Computed values

r2SCAN+rVV10 run on clean Cu(110), reaction AlMe3 → AlMe2* + Me* (dissociative adsorption), surface cell area 1.08 nm² finished: R(Al-C) in the transition-state geometry, bond broken = 2.69 Å, lower-bound estimate of the transition structure's imaginary frequency = 91 cm⁻¹
optB88-vdW on rev-vdW-DF2 geometries run on bare wurtzite ZnO(101̄0), ordered monolayer of the carboxylic acid C7H6O2 (R-COOH → RCOO* + H*, R = phenyl, H* on a surface anion), 2.98 molecules/nm², 1 per cell (remark: this kind of calculation missed its lab check; such changes were mostly too negative) finished: coating-induced vacuum level shift without band bending = -0.90 eV